Calculated properties

Calculations on neutral interstitial oxygen (O_i) in Ti4CSb2P (P-3m1) (vs. pure elements, 32 atoms/cell) with TPSS (remark: doubtful: it includes the strain energy of another functional's geometry) yield a formation energy of -1.03 eV. Calculations on a neutral platinum-on-chromium antisite defect (Pt_Cr) in CrPt3 (I4/mmm) (32 atoms/cell) with r²SCAN yield a density of states within about 0.4 eV of the Fermi level of 0.985 states/eV per atom, a spin polarisation near the Fermi level of 6.26 %, a net spin moment of the cell of 2.562 μB and a largest spin moment on one atom of 3.188 μB. Calculations on the neutral zinc self-interstitial (Zn_i) in HgZn4S5 (I-4) (40 atoms/cell) with GW (G₀W₀@HSE06) (remark: doubtful) yield a calculated widest gap near the Fermi level of 1.825 eV. With HSE06, we obtain for a neutral Sn-on-Ti antisite (site 3 of 3) in Ti5Ga2Sn (Fmmm) (32-atom cell, from the pure elements) (remark: doubtful: it includes the strain energy of another functional's geometry) a formation energy of 1.04 eV. With r²SCAN, we obtain for a neutral vacant fluorine site (Vac_F) (site 1 of 6) in CsSnGaF6 (P1) (27 atoms/cell) a net spin moment of the cell of 1 μB. Calculations on substitutional indium on the gold site (In_Au) in Sr3Au2 (R-3) (site fraction 1/12) with r²SCAN yield a lattice constant a of 9.712 Å, a lattice constant c of 18.56 Å, a mean distance from the doped site to its 9 nearest neighbours of 3.384 Å and a change in volume per atom of 1.562 %. Calculations on LaIrCoP2 (I-4m2) with r²SCAN yield a lattice constant a of 3.798 Å and a lattice constant c of 11.82 Å. Calculations on Pd3AgHg3 (C2/m) with r²SCAN (remark: doubtful: the cell and its end members may not have kept one structure) yield an energy of mixing from Pd3Ag4 and Pd3Hg4 in the Immm structure of -38.84 meV/atom. With PBEsol, we obtain for a neutral sulfur-on-selenium antisite defect (S_Se) (next to 4 Zn) in Cd2Zn3S2Se3 (Cm) (vs. pure elements, 30 atoms/cell) a formation energy of -0.22 eV. Calculations on a (10-10)-oriented Y3Pt2AgIn3 surface (P-62m) (6.7 Å thick layer) with HSE06 (remark: doubtful: it includes the strain energy of another functional's geometry) yield a surface energy of 1.41 J/m2. With r²SCAN+rVV10, we obtain for substitutional nitrogen on the oxygen site (N_O) (site 6 of 12) in γ-copper molybdate (site fraction 1/24) a net spin moment of the cell of 5 μB and a largest spin moment on one atom of 0.690 μB. Calculations on La2PTe (Pmmn) with r²SCAN+D4 yield a density of states within about 0.4 eV of the Fermi level of 0.392 states/eV per atom.